Computed values

| formula | space group | case | theory | computed band gap [eV] |
|---|---|---|---|---|
| monoclinic Pb$_{2}$Mg$_{2}$Sn$_{2}$Te$_{3}$Se$_{3}$ | Pm | periodic 1/1 multilayer | HSE06 | 0.45 |
| cubic Co$_{3}$Al | Fm$\bar{3}$m | - | PBEsol+DMFT | 0.00 |
| rhombohedral Ba$_{2}$PtCu | R3m | - | r2SCAN | 0.00 |
| tetragonal BaSr$_{3}$In$_{4}$As$_{2}$P$_{2}$ | I4mm | periodic 1/1 multilayer | HISS | 0.00 |
| triclinic RbHSO$_{3}$ | P$\bar{1}$ | - | B3LYP | 6.75 |
| ScNbN2 | R3m | - | HSEsol+SOC | 0.54 |
| CrMoP2 | P-6m2 | 4 + 4 superlattice | HSE06 | 0.00 |
| trigonal Zr$_{3}$Ti$_{3}$CN$_{2}$ | P31m | periodic 1/1 multilayer | HSE06 | 0.00 |
| TiNbMoRu4Ag | P4mm | 2 + 2 superlattice | PBEsol | 0.00 |
| orthorhombic La$_{2}$ZrTiSiGe | P222$_{1}$ | periodic 1/1 multilayer | rSCAN | 0.00 |
| CaCe3Se2S2 | Pmm2 | 2 + 2 superlattice | PBEsol | 0.00 |
| tetragonal ZrNb$_{2}$N | P4/nmm | - | MS-PBEl | 0.00 |